Q: What does r2SCAN give for CdPdRh₂O₆ (Cmmm)?
A: The magnetisation is 0.16 T and the spin polarisation at Fermi level is -69 %.

Q: What does r²SCAN+rVV10 give for K₄CeAc₃S₈ (R3̄m)?
A: The formation energy is -2.18 eV/atom.

Q: What does r2SCAN give for TlF3 (Im-3)?
A: The nearest neighbours (Tl–F) is 2.16 Å.

Task: estimate the r2SCAN result for Nb₄AlC₃ MAX phase.
Answer: states at the Fermi level 0.28 per eV per atom

Task: estimate the r2SCAN result for Ga₂Al₄O₈(O₂) (Pnnm).
Answer: electron effective mass 1.40 m_e

Q: What does r²SCAN shifted to the HSE06 gap with spin–orbit coupling give for AgBiCl4 (C2/c)?
A: The onset of direct absorption at 1 per μm is 3.16 eV, the calculated onset above band gap is 0.03 eV, the onset of direct absorption at 10 per μm is 3.35 eV, the direct absorption at 589 nm is 0.00 per μm and the efficiency of an ideal solar cell 0.5 μm thick by direct absorption is 3.0 %.

Q: What does r2SCAN give for Y₃ZnGa₂ (P3̄m1)?
A: The states at the Fermi level is 0.52 per eV per atom.

Task: estimate the r2SCAN result for V₄Cr₃Ru (Pmmm).
Answer: calculated band gap 0.00 eV